Computed values

LAK with a full core hole on r2SCAN geometries gives an O atom (neighbours Ga at 1.83 Å (which has 4 O), Zn at 2.12 Å (5 O), In at 2.19 Å (5 O), Zn at 2.21 Å (5 O)) in amorphous In-Ga-Zn oxide (In:Ga:Zn = 3:2:1) (defect-free, quenched sample 8, 1 eV broadening, energy scale calibrated to ZnO's measured peak) (remark: such values missed their lab check; a learned potential made the glass) a leading-edge position of the O K-edge XAS at σ_abs = 0.25 Mb of 532.12 eV, a center of mass of the O K-edge XAS spectrum between 528 and 548 eV of 538.46 eV, an O K-edge XAS peak position (1st of 2 peaks) of 534.0 eV and an O K-edge absorption peak energy (2nd of 2 peaks) of 542.8 eV. DFT (PBEsol) predicts that cluster of 3 Mn atoms on Ir(111) (lowest-energy geometry found, no chemical reaction with the support) (remark: the same calculation in r2SCAN+rVV10 missed its lab check) has an E_b = [n E_adatom/slab − E_cluster/slab − (n − 1) E_slab]/n of 0.09 eV, a single-atom removal energy, referenced to an isolated adatom on the surface of 0.26 eV and an E_b = (E_slab + n E_atom − E_cluster/slab)/n of 4.29 eV. RPBE//rev-vdW-DF2 gives the reaction HCOOH* → HCO* + OH* on Mo(321) precovered with 1.8 acac per nm² (1.67 nm² cell, acac: acetylacetonate) (remark: the layer has a lower arrangement that the search missed; any barrier to entering the layer is left out) an E_TS relative to the gas-phase reactant of -0.35 eV. r2SCAN on r2SCAN+rVV10 geometries predicts that one Kr atom in a-GeS₂ (remark: not checked against measurements; a learned potential made the glass; in some cells what the saddle joins is unconfirmed, or the barrier is only a lower bound for its path) has a median E_a for permeation (highest transition state on the easiest route through the glass vs. the free gas, n = 5 cells) of 0.95 eV and a median diffusion barrier over 5 cells (highest point on the lowest-barrier path through the glass, relative to the lowest-energy site) of 1.02 eV. DD-PBE0 on HSE06 geometries predicts that a sulfur-on-oxygen substitution (SO) in ordered Hf₀.₅Zr₀.₅O₂ [Pc] (polar orthorhombic phase, Hf and Zr in alternate (001) planes, charge +1, spin 1/2, on the O site with 2 Hf and 1 Zr at a mean 2.11 Å, about C1 symmetry, nucleus: O with 2 Zr at 2.05 to 2.14 Å and 1 Hf at 2.14 Å, 3.02 Å from the atom with the most spin) (remark: this charge is never the stable one) has a ¹⁷O isotropic hyperfine coupling constant of -6.11 MHz, an axial component of the ¹⁷O hyperfine tensor, (A∥ − A_iso)/2 of -3.05 MHz, a ¹⁷O quadrupole coupling constant of 2.11 MHz and a Voronoi atomic spin population ρ of 0.018 electrons. hybrid DFT (HSE06) predicts that O interstitial near the amorphous La₂O₃/amorphous SiO₂ interface (2.0 Å into the amorphous SiO2 from interface 1, bonded to 1 La + 1 O + 1 Si at charge 0, bonded to 2 Si at charge -2, Fermi level at the VBM of amorphous La2O3, against O2 molecules) (remark: one site in one model; the defect moves or rebonds away from this site; its depth differs with its charge; not checked against measurements) has a formation energy (q = -1) of 3.18 eV. r2SCAN with semicore states predicts that an O atom (bonded to 2 In and 1 Ga at 1.87 to 2.21 Å) in amorphous oxide with a metal composition of In:Ga:Zn = 2:1:3 (sample 6, generated by quenching, no defect introduced) (remark: such values missed their lab check; a learned potential made the glass) has a ¹⁷O NMR quadrupolar coupling parameter C_Q of 4.96 MHz. transition-state theory on r2SCAN+rVV10 with PBEsol's prefactor predicts that a single W adatom on two layers of pseudomorphic Ir on Rh(111) (remark: not checked against measurements; the program warned about an electronic state; the slab's magnetism may be an artefact; the added element's arrangement is assumed) has a site-to-site jump frequency per path along the easiest direction at 25 °C of 34 s⁻¹, a site-to-site jump frequency per path along the easiest direction at 100 °C of 5400 s⁻¹, a site-to-site jump frequency per path along the easiest direction at 250 °C of 1.7e+06 s⁻¹ and a site-to-site jump frequency per path along the easiest direction at 400 °C of 4.2e+07 s⁻¹.